DFT results

crystal, symmetry, system, theory, remark, result
Cu5Si2S7, "P1, #1", -, r2SCAN, -, lattice constant a 5.279 Å; lattice constant b 6.329 Å; lattice constant c 8.127 Å
Ti5Pt3, "Cmmm, #65", -, r2SCAN+SOC, -, density of states within about 0.4 eV of the Fermi level 1.143 states/eV per atom
(010)-oriented MgHgZnTe3 surface, "Cm, #8", 6.7 Å thick, r2SCAN+D4, -, electron affinity 3.48 eV
Ca2Ni2Ge, -, "film with its surfaces parallel to the (100) planes, thickness: approx. 9 Å, indexing: ordered cell, substitution: Ba for outermost Ca", PBEsol, -, mean distance to the nearest neighbour 2.497 Å; height between the outermost atoms 8.448 Å; distance from a replaced site to the nearest atom of the rest of the film 2.801 Å
AgIn3, "P-6m2, #187", -, HSE06, doubtful: it includes the strain energy of another functional's geometry, formation energy 0.04 eV per atom
Pt2S2SeTe, "P3m1, #156", "Sb on the Te site (Sb_{Te}) (site 2 of 2), on 1 of 6 sublattice sites", r2SCAN+D3(BJ), -, substitution energy 0.03 eV
ZrTiSn2S8, "P2/m, #10", "Br on the S site (Br_{S}) (next to 2 Sn and 1 Ti), on 1 of 16 sublattice sites", mBEEF, doubtful: it includes the strain energy of another functional's geometry, substitution energy -0.62 eV
InAlSe2, P-1, "(110) surface, 14.1 Å film", PBEsol, -, ionization energy 4.96 eV
Mg2ZnNiO4, "Cmmm, #65", -, HSE06, not the ground state, volume 9.4 Å³ per atom
Y6As5Bi, "C2/m, #12", -, HSE06, doubtful: it includes the strain energy of another functional's geometry, formation energy -1.68 eV per atom
HfVS2Te2, "P2/m, #10", "2D sheet, 1L", HSEsol, -, magnetic moment 0.26 μB per atom
Pt2AuSn6, P-31m, "(10-10) surface, 5.8 Å film", LDA, -, work function 4.51 eV
VFeRh14, "P4/mmm, #123", -, r2SCAN, -, density of states within about 0.4 eV of the Fermi level 1.107 states/eV per atom; spin polarisation near the Fermi level 1.71 %; largest spin moment on one atom 3.403 μB
BeCd3Te4, I-42m, -, MACE-MPA-0 (machine-learned potential), -, bulk modulus 40 GPa
(100)-oriented FePtPdNi surface, "I-4m2, #119", 3.8 Å thick, r2SCAN, -, work function 4.86 eV
YPd2Au8, -, "film with its surfaces parallel to the (100) planes, thickness: approx. 7 Å, indexing: ordered cell, substitution: Cu for outermost Au", PBEsol, -, work function 4.75 eV